{"compound": "gaseous GaH2(NMe3)", "system": "name: dihydrido(trimethylamine)gallium", "method": "binary-encounter-Bethe (BEB) theory on Hartree-Fock orbitals with an ωB97M-V threshold", "remark": "not checked against measurements", "peak electron-impact TICS [Å²]": 14.3, "electron energy at the ionization cross section maximum [eV]": 72}
{"compound": "gaseous Zr(MeCp)Me", "system": "name: methyl(methylcyclopentadienyl)zirconium", "method": "binary-encounter-Bethe (BEB) theory on Hartree-Fock orbitals with an ωB97M-V threshold", "remark": "not checked against measurements; Hartree-Fock's electronic state may differ from DFT's", "peak electron-impact TICS [Å²]": 22.3, "electron energy at the ionization cross section maximum [eV]": 68}